Computed values

Mo(110) surface reaction MoO((CH₃)₃CN) → MoO + (CH₃)₃CN (all species adsorbed); optB88-vdW//rev-vdW-DF2 (remark: this method puts whole depositions too far uphill; a ligand is bound by another atom than usual); energy of reaction with all species adsorbed separately 0.21 eV